| compound | space group | theory | net magnetization [μB per atom] |
|---|---|---|---|
| TlPb2Ta3O10 | Pmm2 | r²SCAN | 0.00 |
| Cs5LaTe8 | I-4 | r2SCAN+rVV10 | 0.00 |
| La2SnBr2 | R-3m | rev-vdW-DF2 | 0.00 |
| LaNiP | P-6m2 | r²SCAN | 0.00 |